DFT results

Calculations on HfTiMnIn in P4mm with r2SCAN yield a formation energy of -0.18 eV/atom.

With r2SCAN, we obtain for Ag6Au2Al in C2/m an interband ε2 (3 eV) of 4.2 and an interband ε2 (5 eV) of 3.8.

Calculations on Ca2AuBi in Fm-3m with r²SCAN+rVV10 yield a nearest neighbours (Ca–Au) of 3.26 Å and a nearest neighbours (Ca–Bi) of 3.26 Å.

Calculations on Fr2AgAuCl6 in I4/mmm with HSE06 yield a calculated band gap of 1.14 eV.

Calculations on Ba2Sr in I4/mmm with r2SCAN yield a nearest neighbours (Ba–Sr) of 4.32 Å.

Calculations on Mg3N2 in P63/mmc with r2SCAN yield a volume of 12.5 Å³/atom.

Calculations on NbBr2F2 in Immm with r²SCAN+rVV10 yield an electron mass (along c) of 3.2 m_e, an electron mass (along b) of 5.2 m_e and an electron mass (along a) of 6.1 m_e.

Calculations on VGe2 in I4/mcm with r2SCAN yield a nearest neighbours (V–V) of 2.53 Å and a nearest neighbours (V–Ge) of 2.64 Å.